Computed values

We ran r2SCAN on Ni₇Te₄ (space group Immm, #71) and found that its ρ is 8.25 g/cm^3, its decomposition energy (negative if stable) is 180 meV/atom, its atomization energy per atom is 3.75 eV atom⁻¹ and its density of states at the Fermi energy is 0.78 per eV per atom.

When Y₂Zn₆Th₂O₆S₇ (space group P-4m2, #115) is calculated with r2SCAN, the mean atomic volume is 18.4 A^3/atom.

When Ni₃Pd (space group P6₃/mmc, #194) is calculated with r2SCAN, the ρ is 9.97 g/cm^3, the decomposition energy (negative if stable) is 80 meV/atom, the atomization energy per atom is 4.44 eV atom⁻¹ and the density of states at the Fermi energy is 1.28 per eV per atom.

When sulfur dioxide (space group Aea2, #41) is calculated with r2SCAN, the magnetization M is 0.00 μ_B/atom.

We ran r2SCAN on ThTiSi (space group I4/mmm, #139) and found that its enthalpy of formation is -0.62 eV atom⁻¹.

We ran r2SCAN on Cu₂Cd₅InS₈ (space group P2, #3) and found that its enthalpy of formation is -0.67 eV atom⁻¹.

When BaIrF6 (space group R-3) is calculated with r2SCAN, the enthalpy of formation is -2.73 eV atom⁻¹.

When titanium monosilicide (space group Pnma, #62) is calculated with r2SCAN, the mean atomic volume is 14.8 A^3/atom.

We ran r2SCAN on MnTi₂O₅ (space group Cmcm, #63) and found that its ρ is 4.09 g/cm^3, its decomposition energy (negative if stable) is 13 meV/atom and its atomization energy per atom is 6.35 eV atom⁻¹.

When Hf₂In₂N (space group P6₃/mmc, #194) is calculated with r2SCAN+rVV10, the mean atomic volume is 18.5 A^3/atom.

We ran HSE06 on PbTaSbO₆ (space group P312, #149) and found that its calculated direct band gap is 3.13 eV and its calculated band gap with SOC is 3.08 eV.

We ran HSE06 on MgBe3TeSe3 (space group Pmn21) and found that its calculated energy band gap is 3.85 eV.

We ran HSE06 on Hg2SiO4 (space group Fddd) and found that its enthalpy of formation is -1.41 eV atom⁻¹.

When LaRhC₂ (space group P4₁, #76) is calculated with r2SCAN, the magnetization M is 0.00 μ_B/atom.

When Mg₆ScZr₅N₁₂ (space group P2/m, #10) is calculated with r2SCAN, the fluorine adsorption energy calculated with the r²SCAN functional is -0.17 eV.

We ran r2SCAN on LaPt2B (space group P4/nmm) and found that its enthalpy of formation is -0.79 eV atom⁻¹.